ScInGeSiO7 (space group P1) by DFT (r2SCAN) (remark: doubtful: it includes the strain energy of another functional's geometry) => ΔH_f -2.65 eV atom⁻¹
BaZnO2 (10-10) surface (space group P3121), film thickness 6.8 Å by rigid-ion Morse (force field) => specific surface energy 1.13 J/m²
NbN, (10-10) film, approximately 10 Å thick, with Ta on the outermost Nb sites by DFT (PBEsol) => mean nearest-neighbour distance 2.144 Å, out-of-plane distance between the outermost atoms 8.998 Å, nearest-neighbour distance from a substitution site to the rest of the slab 2.102 Å
β-GaSe, sheet, 2 ML by HSE06@PBE => EA 3.66 eV [expt.: GaSe (phase not stated): electron affinity = 3.35 eV]